Relaxed structures from a DFT study of N2H4 adsorbed on Ir(111) precovered with 2.5 Me-amd per nm²

They can include metastable forms and reference structures, such as a clean host or a free molecule. Learned potentials proposed many of the starting structures, and made any amorphous part.

A slab (C16H40Ir150N10), relaxed in rev-vdW-DF2 with the first 100 atoms held:
216
Lattice="13.643 0 0 -6.8215 11.8152 0 0 0 30" pbc="T T F"
Ir 1.364 0.788 6
Ir 4.093 0.788 6
Ir 6.821 0.788 6
Ir 9.55 0.788 6
Ir 12.279 0.788 6
Ir 0 3.151 6
Ir 2.729 3.151 6
Ir 5.457 3.151 6
Ir 8.186 3.151 6
Ir 10.914 3.151 6
Ir -1.364 5.514 6
Ir 1.364 5.514 6
Ir 4.093 5.514 6
Ir 6.822 5.514 6
Ir 9.55 5.514 6
Ir -2.729 7.877 6
Ir 0 7.877 6
Ir 2.729 7.877 6
Ir 5.457 7.877 6
Ir 8.186 7.877 6
Ir -4.093 10.24 6
Ir -1.364 10.24 6
Ir 1.364 10.24 6
Ir 4.093 10.24 6
Ir 6.822 10.24 6
Ir 0 0 8.228
Ir 2.729 0 8.228
Ir 5.457 0 8.228
Ir 8.186 0 8.228
Ir 10.914 0 8.228
Ir -1.364 2.363 8.228
Ir 1.364 2.363 8.228
Ir 4.093 2.363 8.228
Ir 6.822 2.363 8.228
Ir 9.55 2.363 8.228
Ir -2.729 4.726 8.228
Ir 0 4.726 8.228
Ir 2.729 4.726 8.228
Ir 5.457 4.726 8.228
Ir 8.186 4.726 8.228
Ir -4.093 7.089 8.228
Ir -1.364 7.089 8.228
Ir 1.364 7.089 8.228
Ir 4.093 7.089 8.228
Ir 6.821 7.089 8.228
Ir -5.457 9.452 8.228
Ir -2.729 9.452 8.228
Ir 0 9.452 8.228
Ir 2.729 9.452 8.228
Ir 5.457 9.452 8.228
Ir 0 1.575 10.456
Ir 2.729 1.575 10.456
Ir 5.457 1.575 10.456
Ir 8.186 1.575 10.456
Ir 10.914 1.575 10.456
Ir -1.364 3.938 10.456
Ir 1.364 3.938 10.456
Ir 4.093 3.938 10.456
Ir 6.822 3.938 10.456
Ir 9.55 3.938 10.456
Ir -2.729 6.301 10.456
Ir 0 6.301 10.456
Ir 2.729 6.301 10.456
Ir 5.457 6.301 10.456
Ir 8.186 6.301 10.456
Ir -4.093 8.665 10.456
Ir -1.364 8.665 10.456
Ir 1.364 8.665 10.456
Ir 4.093 8.665 10.456
Ir 6.821 8.665 10.456
Ir -5.457 11.027 10.456
Ir -2.729 11.027 10.456
Ir 0 11.027 10.456
Ir 2.729 11.027 10.456
Ir 5.457 11.027 10.456
Ir 1.364 0.788 12.684
Ir 4.093 0.788 12.684
Ir 6.821 0.788 12.684
Ir 9.55 0.788 12.684
Ir 12.279 0.788 12.684
Ir 0 3.151 12.684
Ir 2.729 3.151 12.684
Ir 5.457 3.151 12.684
Ir 8.186 3.151 12.684
Ir 10.914 3.151 12.684
Ir -1.364 5.514 12.684
Ir 1.364 5.514 12.684
Ir 4.093 5.514 12.684
Ir 6.822 5.514 12.684
Ir 9.55 5.514 12.684
Ir -2.729 7.877 12.684
Ir 0 7.877 12.684
Ir 2.729 7.877 12.684
Ir 5.457 7.877 12.684
Ir 8.186 7.877 12.684
Ir -4.093 10.24 12.684
Ir -1.364 10.24 12.684
Ir 1.364 10.24 12.684
Ir 4.093 10.24 12.684
Ir 6.822 10.24 12.684
Ir 2.732 0.001 14.908
Ir -1.366 2.379 14.91
Ir 1.383 2.351 14.911
Ir 4.08 2.35 14.911
Ir 6.821 2.361 14.899
Ir 9.546 2.355 14.906
Ir -2.725 4.723 14.909
Ir -0.017 4.711 14.912
Ir 2.731 4.741 14.911
Ir 5.454 4.745 14.904
Ir 8.184 4.726 14.88
Ir -4.08 7.079 14.916
Ir -1.377 7.077 14.908
Ir 1.38 7.077 14.908
Ir 4.092 7.088 14.91
Ir 6.808 7.083 14.915
Ir -2.723 9.448 14.883
Ir -5.454 9.468 14.917
Ir 0.007 9.464 14.905
Ir 2.729 9.467 14.908
Ir 5.46 9.452 14.881
Ir -6.805 11.807 14.91
Ir -1.344 11.807 14.92
Ir 4.074 11.809 14.915
Ir 8.186 0.008 14.953
Ir -0.028 1.579 17.047
Ir 1.364 3.934 17.049
Ir 0.016 6.316 17.047
Ir 1.364 8.628 17.048
Ir 5.451 1.578 17.063
Ir 10.925 1.574 17.067
Ir 4.103 3.911 17.05
Ir 9.519 3.95 17.054
Ir 6.817 3.957 17.059
Ir 8.188 6.3 17.06
Ir -4.088 8.67 17.061
Ir -1.368 8.661 17.064
Ir 4.112 8.691 17.052
Ir 6.814 8.664 17.063
Ir -2.713 11.002 17.053
Ir 5.457 11.029 17.058
Ir 2.722 1.573 17.197
Ir 8.179 1.631 17.151
Ir -1.364 3.942 17.198
Ir -2.725 6.304 17.204
Ir 2.73 6.29 17.193
Ir 5.449 6.299 17.206
Ir -5.462 11.029 17.205
Ir 0.001 10.999 17.2
Ir 2.732 11.005 17.203
N 2.902 6.264 19.249
N 2.642 1.416 19.254
N 8.079 1.823 19.27
N -1.433 4.1 19.258
N -2.611 6.126 19.264
N 5.243 6.316 19.262
N 2.543 10.815 19.268
N 0.203 10.861 19.274
N -5.361 11.208 19.261
H -0.063 2.524 19.401
H 7.384 2.562 19.439
H 3.315 3.388 19.423
H 0.876 5.771 19.4
H 7.303 6.023 19.437
H -3.373 8.064 19.427
H 6.921 9.635 19.437
H 4.581 11.186 19.523
H -1.825 11.275 19.535
H 7.688 0.937 19.627
H 9.985 1.514 19.673
H 9.558 3.067 19.655
C 2.13 0.361 19.899
C -2.074 5.082 19.906
C 4.067 6.367 19.898
C 1.375 10.6 19.884
N 9.263 2.154 20.048
C 3.252 2.482 20.046
C 1.671 6.189 20.036
C 3.773 10.646 20.041
C -0.755 3.076 20.055
C 6.459 6.328 20.072
C -3.212 7.187 20.071
H 4.082 9.584 20.092
H -1.353 9.666 20.122
C 7.645 10.17 20.07
C -1.028 10.722 20.055
H 4.285 2.226 20.353
H 1.331 7.189 20.364
H -5.267 9.424 20.435
H 12.179 2.339 20.48
H 9.446 6.888 20.476
H 6.686 7.338 20.462
H 2.654 2.725 20.942
H -0.165 3.519 20.877
H 1.783 5.531 20.916
H 6.397 5.621 20.918
H -2.556 7.491 20.906
H 7.101 10.595 20.931
H -0.918 11.138 21.072
H 3.677 11.057 21.061
C 1.366 10.068 21.302
C 2.329 0.248 21.397
C -2.201 5.001 21.413
C 4.061 6.559 21.401
H 0.479 9.445 21.471
H 2.252 9.452 21.487
H 3.261 0.734 21.705
H 3.136 7.039 21.735
H 4.901 7.19 21.715
H -4.442 11.013 21.706
H -2.21 3.961 21.754
H -3.131 5.469 21.755
H -1.363 5.515 21.916
H 4.152 5.597 21.934
H 1.503 0.721 21.955
H 1.358 10.879 22.049

A slab (C16H40Ir150N10), relaxed in rev-vdW-DF2 with the first 100 atoms held:
216
Lattice="13.643 0 0 -6.8215 11.8152 0 0 0 30" pbc="T T F"
Ir 1.364 0.788 6
Ir 4.093 0.788 6
Ir 6.821 0.788 6
Ir 9.55 0.788 6
Ir 12.279 0.788 6
Ir 0 3.151 6
Ir 2.729 3.151 6
Ir 5.457 3.151 6
Ir 8.186 3.151 6
Ir 10.914 3.151 6
Ir -1.364 5.514 6
Ir 1.364 5.514 6
Ir 4.093 5.514 6
Ir 6.822 5.514 6
Ir 9.55 5.514 6
Ir -2.729 7.877 6
Ir 0 7.877 6
Ir 2.729 7.877 6
Ir 5.457 7.877 6
Ir 8.186 7.877 6
Ir -4.093 10.24 6
Ir -1.364 10.24 6
Ir 1.364 10.24 6
Ir 4.093 10.24 6
Ir 6.822 10.24 6
Ir 0 0 8.228
Ir 2.729 0 8.228
Ir 5.457 0 8.228
Ir 8.186 0 8.228
Ir 10.914 0 8.228
Ir -1.364 2.363 8.228
Ir 1.364 2.363 8.228
Ir 4.093 2.363 8.228
Ir 6.822 2.363 8.228
Ir 9.55 2.363 8.228
Ir -2.729 4.726 8.228
Ir 0 4.726 8.228
Ir 2.729 4.726 8.228
Ir 5.457 4.726 8.228
Ir 8.186 4.726 8.228
Ir -4.093 7.089 8.228
Ir -1.364 7.089 8.228
Ir 1.364 7.089 8.228
Ir 4.093 7.089 8.228
Ir 6.821 7.089 8.228
Ir -5.457 9.452 8.228
Ir -2.729 9.452 8.228
Ir 0 9.452 8.228
Ir 2.729 9.452 8.228
Ir 5.457 9.452 8.228
Ir 0 1.575 10.456
Ir 2.729 1.575 10.456
Ir 5.457 1.575 10.456
Ir 8.186 1.575 10.456
Ir 10.914 1.575 10.456
Ir -1.364 3.938 10.456
Ir 1.364 3.938 10.456
Ir 4.093 3.938 10.456
Ir 6.822 3.938 10.456
Ir 9.55 3.938 10.456
Ir -2.729 6.301 10.456
Ir 0 6.301 10.456
Ir 2.729 6.301 10.456
Ir 5.457 6.301 10.456
Ir 8.186 6.301 10.456
Ir -4.093 8.665 10.456
Ir -1.364 8.665 10.456
Ir 1.364 8.665 10.456
Ir 4.093 8.665 10.456
Ir 6.821 8.665 10.456
Ir -5.457 11.027 10.456
Ir -2.729 11.027 10.456
Ir 0 11.027 10.456
Ir 2.729 11.027 10.456
Ir 5.457 11.027 10.456
Ir 1.364 0.788 12.684
Ir 4.093 0.788 12.684
Ir 6.821 0.788 12.684
Ir 9.55 0.788 12.684
Ir 12.279 0.788 12.684
Ir 0 3.151 12.684
Ir 2.729 3.151 12.684
Ir 5.457 3.151 12.684
Ir 8.186 3.151 12.684
Ir 10.914 3.151 12.684
Ir -1.364 5.514 12.684
Ir 1.364 5.514 12.684
Ir 4.093 5.514 12.684
Ir 6.822 5.514 12.684
Ir 9.55 5.514 12.684
Ir -2.729 7.877 12.684
Ir 0 7.877 12.684
Ir 2.729 7.877 12.684
Ir 5.457 7.877 12.684
Ir 8.186 7.877 12.684
Ir -4.093 10.24 12.684
Ir -1.364 10.24 12.684
Ir 1.364 10.24 12.684
Ir 4.093 10.24 12.684
Ir 6.822 10.24 12.684
Ir 4.083 2.349 14.917
Ir -1.363 2.384 14.913
Ir 1.379 2.354 14.915
Ir 6.817 2.381 14.908
Ir 9.553 2.363 14.88
Ir -2.728 4.731 14.909
Ir -0.016 4.721 14.91
Ir 2.729 4.727 14.878
Ir 5.459 4.722 14.909
Ir 8.169 4.718 14.912
Ir -4.08 7.076 14.903
Ir 1.365 7.111 14.92
Ir 4.108 7.079 14.919
Ir 6.809 7.078 14.905
Ir -2.733 9.448 14.881
Ir 0.009 9.44 14.933
Ir -5.458 9.47 14.903
Ir 2.727 9.45 14.91
Ir 5.46 9.454 14.881
Ir -6.805 11.81 14.911
Ir -4.084 11.81 14.946
Ir -1.368 11.809 14.894
Ir 1.385 11.806 14.893
Ir 4.082 11.805 14.918
Ir -1.377 7.096 14.95
Ir -0.031 1.574 17.048
Ir 8.197 6.315 17.045
Ir -4.124 8.648 17.039
Ir 0.016 11.089 17.04
Ir 5.472 1.575 17.066
Ir 8.192 1.578 17.054
Ir 10.911 1.589 17.064
Ir 4.063 3.938 17.052
Ir 9.531 3.908 17.051
Ir 1.38 3.956 17.064
Ir 0.036 6.29 17.059
Ir 2.73 6.28 17.069
Ir -1.379 8.666 17.128
Ir 4.124 8.668 17.05
Ir 6.818 8.665 17.055
Ir -2.682 11.016 17.108
Ir 5.46 11.02 17.068
Ir 2.708 1.581 17.197
Ir -1.363 3.943 17.198
Ir 6.827 3.945 17.197
Ir -2.739 6.288 17.2
Ir 5.464 6.299 17.198
Ir 1.385 8.665 17.192
Ir -5.479 11.036 17.202
Ir 2.732 11.028 17.205
N -1.557 9.3 19.181
N -2.403 10.513 19.168
N 2.612 1.415 19.271
N -1.437 4.133 19.259
N 6.722 4.093 19.256
N -2.79 6.041 19.266
N 5.583 6.139 19.257
N 1.468 8.807 19.276
N 2.651 10.83 19.272
N -5.387 11.204 19.283
H 8.076 2.516 19.428
H 0.163 2.812 19.443
H -3.932 7.782 19.444
H 4.891 8.103 19.43
H -0.593 9.572 19.447
H 10.109 0.994 19.463
H 4.074 2.888 19.469
H 0.207 7.149 19.471
H 7.463 9.286 19.508
H -3.34 10.301 19.551
H -1.946 11.268 19.698
H -1.939 8.608 19.839
C 1.889 0.49 19.91
C -2.231 4.995 19.896
C 6.071 5.071 19.897
C 2.19 9.754 19.909
C -3.728 6.864 20.023
C 1.009 7.647 20.042
C 10.085 0.076 20.069
C 3.236 2.483 20.054
C 7.328 3.028 20.05
C -0.683 3.164 20.051
H 8.929 6.369 20.141
C 4.998 7.207 20.061
C 7.474 10.24 20.057
H 2.537 3.321 20.242
H 1.805 6.888 20.166
H 6.418 10.559 20.163
H -1.293 2.277 20.308
H 4.312 11.651 20.331
H 6.584 2.266 20.355
H 3.988 6.936 20.422
H 7.84 3.419 20.947
H 5.632 7.47 20.927
H 9.514 0.283 20.991
H 3.633 2.113 21.016
H -0.279 3.613 20.975
H -3.345 7.134 21.026
H 0.615 7.927 21.036
H -5.741 10.063 21.06
C 1.54 0.687 21.373
C -2.551 4.771 21.36
C 5.859 4.958 21.394
C 2.496 9.589 21.385
H 10.022 4.944 21.541
H 0.5 0.385 21.551
H 3.449 10.068 21.637
H 1.639 1.736 21.668
H 11.317 3.745 21.666
H 5.834 3.91 21.71
H 4.909 5.42 21.687
H 2.573 8.53 21.654
H 2.176 0.085 22.044
H -1.99 5.454 22.019
H 6.662 5.462 21.961
H 1.718 10.042 22.023

A slab (C16H40Ir150N10), relaxed in rev-vdW-DF2 with the first 100 atoms held:
216
Lattice="13.643 0 0 -6.8215 11.8152 0 0 0 30" pbc="T T F"
Ir 1.364 0.788 6
Ir 4.093 0.788 6
Ir 6.821 0.788 6
Ir 9.55 0.788 6
Ir 12.279 0.788 6
Ir 0 3.151 6
Ir 2.729 3.151 6
Ir 5.457 3.151 6
Ir 8.186 3.151 6
Ir 10.914 3.151 6
Ir -1.364 5.514 6
Ir 1.364 5.514 6
Ir 4.093 5.514 6
Ir 6.822 5.514 6
Ir 9.55 5.514 6
Ir -2.729 7.877 6
Ir 0 7.877 6
Ir 2.729 7.877 6
Ir 5.457 7.877 6
Ir 8.186 7.877 6
Ir -4.093 10.24 6
Ir -1.364 10.24 6
Ir 1.364 10.24 6
Ir 4.093 10.24 6
Ir 6.822 10.24 6
Ir 0 0 8.228
Ir 2.729 0 8.228
Ir 5.457 0 8.228
Ir 8.186 0 8.228
Ir 10.914 0 8.228
Ir -1.364 2.363 8.228
Ir 1.364 2.363 8.228
Ir 4.093 2.363 8.228
Ir 6.822 2.363 8.228
Ir 9.55 2.363 8.228
Ir -2.729 4.726 8.228
Ir 0 4.726 8.228
Ir 2.729 4.726 8.228
Ir 5.457 4.726 8.228
Ir 8.186 4.726 8.228
Ir -4.093 7.089 8.228
Ir -1.364 7.089 8.228
Ir 1.364 7.089 8.228
Ir 4.093 7.089 8.228
Ir 6.821 7.089 8.228
Ir -5.457 9.452 8.228
Ir -2.729 9.452 8.228
Ir 0 9.452 8.228
Ir 2.729 9.452 8.228
Ir 5.457 9.452 8.228
Ir 0 1.575 10.456
Ir 2.729 1.575 10.456
Ir 5.457 1.575 10.456
Ir 8.186 1.575 10.456
Ir 10.914 1.575 10.456
Ir -1.364 3.938 10.456
Ir 1.364 3.938 10.456
Ir 4.093 3.938 10.456
Ir 6.822 3.938 10.456
Ir 9.55 3.938 10.456
Ir -2.729 6.301 10.456
Ir 0 6.301 10.456
Ir 2.729 6.301 10.456
Ir 5.457 6.301 10.456
Ir 8.186 6.301 10.456
Ir -4.093 8.665 10.456
Ir -1.364 8.665 10.456
Ir 1.364 8.665 10.456
Ir 4.093 8.665 10.456
Ir 6.821 8.665 10.456
Ir -5.457 11.027 10.456
Ir -2.729 11.027 10.456
Ir 0 11.027 10.456
Ir 2.729 11.027 10.456
Ir 5.457 11.027 10.456
Ir 1.364 0.788 12.684
Ir 4.093 0.788 12.684
Ir 6.821 0.788 12.684
Ir 9.55 0.788 12.684
Ir 12.279 0.788 12.684
Ir 0 3.151 12.684
Ir 2.729 3.151 12.684
Ir 5.457 3.151 12.684
Ir 8.186 3.151 12.684
Ir 10.914 3.151 12.684
Ir -1.364 5.514 12.684
Ir 1.364 5.514 12.684
Ir 4.093 5.514 12.684
Ir 6.822 5.514 12.684
Ir 9.55 5.514 12.684
Ir -2.729 7.877 12.684
Ir 0 7.877 12.684
Ir 2.729 7.877 12.684
Ir 5.457 7.877 12.684
Ir 8.186 7.877 12.684
Ir -4.093 10.24 12.684
Ir -1.364 10.24 12.684
Ir 1.364 10.24 12.684
Ir 4.093 10.24 12.684
Ir 6.822 10.24 12.684
Ir 2.727 0.024 14.917
Ir 12.265 2.348 14.905
Ir 1.364 2.365 14.909
Ir 4.076 2.36 14.914
Ir 6.825 2.385 14.908
Ir 9.562 2.353 14.913
Ir -2.728 4.732 14.896
Ir 0.017 4.714 14.912
Ir 2.711 4.735 14.95
Ir 5.473 4.72 14.914
Ir 8.187 4.725 14.912
Ir -1.371 7.081 14.903
Ir 1.367 7.086 14.918
Ir 4.08 7.079 14.908
Ir 6.839 7.082 14.909
Ir -2.729 9.449 14.878
Ir 0.016 9.438 14.911
Ir 2.716 9.438 14.912
Ir -5.455 9.452 14.88
Ir 5.454 9.472 14.91
Ir -1.365 11.813 14.878
Ir 1.367 11.812 14.883
Ir 4.092 11.812 14.91
Ir 6.808 11.804 14.915
Ir 9.544 7.071 14.951
Ir 0 1.569 17.042
Ir 9.569 3.92 17.049
Ir 5.451 6.328 17.048
Ir 5.469 1.553 17.054
Ir 8.175 1.552 17.062
Ir -1.369 3.928 17.053
Ir 4.115 3.942 17.051
Ir -0.025 6.293 17.054
Ir -4.085 8.699 17.074
Ir -1.374 8.677 17.06
Ir 4.118 8.686 17.054
Ir 6.828 8.675 17.05
Ir -5.448 11.013 17.066
Ir -2.719 11.01 17.064
Ir -0.009 11.046 17.062
Ir 2.692 11.019 17.059
Ir 2.739 1.574 17.188
Ir 10.912 1.574 17.19
Ir 1.361 3.924 17.199
Ir 6.819 3.941 17.192
Ir -2.714 6.302 17.154
Ir 2.747 6.333 17.192
Ir 8.152 6.307 17.212
Ir 1.365 8.662 17.195
Ir 5.462 11.037 17.202
N 10.949 1.405 19.25
N 2.615 1.711 19.249
N 2.814 6.573 19.245
N 1.308 3.652 19.251
N 6.903 4.058 19.261
N 7.997 6.137 19.3
N -2.647 6.196 19.277
N 1.49 8.502 19.261
N 5.356 11.23 19.255
H 5.644 2.393 19.364
H 10.072 3.29 19.406
H 3.758 4.72 19.448
H 4.115 0.276 19.478
H -2.107 5.355 19.513
H 0.399 5.511 19.481
H 8.482 8.166 19.454
H 6.847 9.799 19.453
H 0.009 9.958 19.487
H 10.021 6.028 19.572
H -1.146 7.412 19.693
H -2.585 8.127 19.707
C 11.467 0.352 19.891
C 1.818 2.581 19.875
C 7.456 5.068 19.925
C 2.292 7.629 19.881
C 3.253 0.661 20.041
C 10.24 2.404 20.04
C 6.289 2.978 20.036
C 0.491 4.566 20.037
C 3.683 5.673 19.995
C 6.021 10.205 20.05
H 4.711 6.082 20.077
N -2.101 7.289 20.072
C 8.142 7.356 20.114
C 0.861 9.557 20.055
H -0.531 4.157 20.19
H 1.553 10.403 20.234
H -4.251 11.621 20.21
H 5.339 9.363 20.283
H 9.241 2.044 20.355
H 7.043 2.283 20.448
H 7.179 7.657 20.562
H 10.813 2.712 20.934
H 5.661 3.366 20.857
H 8.883 7.252 20.928
H 3.617 1.042 21.01
H 0.934 4.786 21.024
H 3.29 5.46 21.005
H 0.484 9.177 21.02
H 6.443 10.609 20.986
C 1.446 2.333 21.323
C 2.653 7.857 21.335
C 11.221 0.207 21.379
C 7.488 5.019 21.439
H 0.414 2.654 21.513
H 3.695 7.567 21.52
H 10.238 0.61 21.649
H 1.514 1.268 21.567
H 2.548 8.912 21.607
H 4.423 10.969 21.68
H 7.603 3.989 21.795
H 8.317 5.61 21.842
H 6.555 5.419 21.874
H 11.977 0.745 21.976
H 2.099 2.883 22.022
H 2.016 7.267 22.016

A slab (C16H40Ir150N10), relaxed in rev-vdW-DF2 with the first 100 atoms held:
216
Lattice="13.643 0 0 -6.8215 11.8152 0 0 0 30" pbc="T T F"
Ir 1.364 0.788 6
Ir 4.093 0.788 6
Ir 6.821 0.788 6
Ir 9.55 0.788 6
Ir 12.279 0.788 6
Ir 0 3.151 6
Ir 2.729 3.151 6
Ir 5.457 3.151 6
Ir 8.186 3.151 6
Ir 10.914 3.151 6
Ir -1.364 5.514 6
Ir 1.364 5.514 6
Ir 4.093 5.514 6
Ir 6.822 5.514 6
Ir 9.55 5.514 6
Ir -2.729 7.877 6
Ir 0 7.877 6
Ir 2.729 7.877 6
Ir 5.457 7.877 6
Ir 8.186 7.877 6
Ir -4.093 10.24 6
Ir -1.364 10.24 6
Ir 1.364 10.24 6
Ir 4.093 10.24 6
Ir 6.822 10.24 6
Ir 0 0 8.228
Ir 2.729 0 8.228
Ir 5.457 0 8.228
Ir 8.186 0 8.228
Ir 10.914 0 8.228
Ir -1.364 2.363 8.228
Ir 1.364 2.363 8.228
Ir 4.093 2.363 8.228
Ir 6.822 2.363 8.228
Ir 9.55 2.363 8.228
Ir -2.729 4.726 8.228
Ir 0 4.726 8.228
Ir 2.729 4.726 8.228
Ir 5.457 4.726 8.228
Ir 8.186 4.726 8.228
Ir -4.093 7.089 8.228
Ir -1.364 7.089 8.228
Ir 1.364 7.089 8.228
Ir 4.093 7.089 8.228
Ir 6.821 7.089 8.228
Ir -5.457 9.452 8.228
Ir -2.729 9.452 8.228
Ir 0 9.452 8.228
Ir 2.729 9.452 8.228
Ir 5.457 9.452 8.228
Ir 0 1.575 10.456
Ir 2.729 1.575 10.456
Ir 5.457 1.575 10.456
Ir 8.186 1.575 10.456
Ir 10.914 1.575 10.456
Ir -1.364 3.938 10.456
Ir 1.364 3.938 10.456
Ir 4.093 3.938 10.456
Ir 6.822 3.938 10.456
Ir 9.55 3.938 10.456
Ir -2.729 6.301 10.456
Ir 0 6.301 10.456
Ir 2.729 6.301 10.456
Ir 5.457 6.301 10.456
Ir 8.186 6.301 10.456
Ir -4.093 8.665 10.456
Ir -1.364 8.665 10.456
Ir 1.364 8.665 10.456
Ir 4.093 8.665 10.456
Ir 6.821 8.665 10.456
Ir -5.457 11.027 10.456
Ir -2.729 11.027 10.456
Ir 0 11.027 10.456
Ir 2.729 11.027 10.456
Ir 5.457 11.027 10.456
Ir 1.364 0.788 12.684
Ir 4.093 0.788 12.684
Ir 6.821 0.788 12.684
Ir 9.55 0.788 12.684
Ir 12.279 0.788 12.684
Ir 0 3.151 12.684
Ir 2.729 3.151 12.684
Ir 5.457 3.151 12.684
Ir 8.186 3.151 12.684
Ir 10.914 3.151 12.684
Ir -1.364 5.514 12.684
Ir 1.364 5.514 12.684
Ir 4.093 5.514 12.684
Ir 6.822 5.514 12.684
Ir 9.55 5.514 12.684
Ir -2.729 7.877 12.684
Ir 0 7.877 12.684
Ir 2.729 7.877 12.684
Ir 5.457 7.877 12.684
Ir 8.186 7.877 12.684
Ir -4.093 10.24 12.684
Ir -1.364 10.24 12.684
Ir 1.364 10.24 12.684
Ir 4.093 10.24 12.684
Ir 6.822 10.24 12.684
Ir 5.456 0.019 14.907
Ir 8.187 0.004 14.875
Ir 1.366 2.36 14.88
Ir 4.095 2.362 14.907
Ir 6.808 2.354 14.914
Ir 9.547 2.386 14.913
Ir 12.28 2.359 14.878
Ir 0.004 4.749 14.913
Ir 2.741 4.715 14.918
Ir 5.445 4.716 14.912
Ir 8.184 4.728 14.907
Ir 10.898 4.721 14.914
Ir -1.35 7.082 14.915
Ir 1.363 7.087 14.907
Ir 4.094 7.089 14.874
Ir 6.84 7.079 14.911
Ir 9.532 7.098 14.948
Ir -2.741 9.441 14.906
Ir 0.018 9.443 14.909
Ir 2.718 9.44 14.92
Ir -5.455 9.45 14.929
Ir 5.458 9.464 14.909
Ir -4.105 11.804 14.907
Ir 4.099 11.81 14.896
Ir 6.83 11.796 14.949
Ir 6.822 3.929 17.041
Ir -2.708 6.305 17.049
Ir 2.756 6.298 17.049
Ir -1.369 8.691 17.048
Ir -2.698 11.047 17.047
Ir -0.006 1.608 17.068
Ir 2.701 1.575 17.05
Ir 8.195 1.559 17.065
Ir 10.918 1.574 17.057
Ir -1.351 3.917 17.057
Ir 1.357 3.921 17.067
Ir 5.438 6.314 17.058
Ir 4.095 8.639 17.076
Ir 6.784 8.645 17.061
Ir 0.01 11.034 17.053
Ir 2.712 11.044 17.056
Ir 5.465 1.583 17.201
Ir 4.095 3.937 17.194
Ir 9.559 3.934 17.189
Ir -0.005 6.304 17.19
Ir 8.179 6.282 17.195
Ir -4.075 8.692 17.191
Ir 1.356 8.666 17.206
Ir -5.427 11.03 17.204
Ir 5.438 11.024 17.16
N 9.43 4.068 19.249
N 8.093 5.984 19.242
N 0.081 6.446 19.247
N 5.364 1.75 19.257
N 4.181 3.772 19.252
N 1.25 8.476 19.264
N -3.995 8.909 19.251
N -5.147 10.95 19.281
N 5.21 11.076 19.292
H 6.773 0.223 19.431
H 0.668 0.964 19.438
H -1.35 4.937 19.415
H 3.432 5.715 19.436
H -3.157 7.002 19.429
H 4.202 11.22 19.439
H 10.961 2.677 19.498
H 7.23 7.851 19.472
H 1.917 10.439 19.461
H 5.183 9.139 19.643
H 12.502 0.098 19.653
C 4.69 2.714 19.895
C 8.605 4.919 19.868
C 0.747 7.408 19.895
H 6.619 9.847 19.895
C -4.401 10.01 19.89
C 1.346 0.342 20.044
C 10.076 3.03 20.047
C 3.504 4.798 20.041
C -0.569 5.402 20.035
C 7.256 6.895 20.012
C -3.187 7.945 19.994
C 6.008 0.708 20.053
H 6.211 6.531 20.082
H -2.141 8.296 20.099
C 1.82 9.54 20.087
N 5.617 9.951 20.12
H 2.238 0.972 20.222
H 9.412 2.155 20.193
H 2.472 4.493 20.299
H 0.136 4.598 20.321
H -1.531 11.736 20.358
H 2.826 9.277 20.466
H 6.507 1.118 20.948
H -1.051 5.806 20.942
H 1.171 9.79 20.945
H 0.864 0.108 21.01
H 10.406 3.411 21.028
H 4.055 5.043 20.966
H 7.653 7.076 21.025
H -3.607 7.734 20.994
C 8.208 4.651 21.306
C -3.994 10.189 21.339
C 4.475 2.598 21.391
C 0.951 7.281 21.391
H 8.264 3.58 21.53
H 7.176 4.978 21.482
H -2.954 9.869 21.484
H 4.518 1.554 21.718
H 3.493 2.998 21.672
H 0.97 6.229 21.696
H 1.901 7.736 21.694
H -4.072 11.229 21.663
H 5.237 3.158 21.959
H 8.855 5.182 22.025
H 0.147 7.781 21.959
H -4.624 9.579 22.009
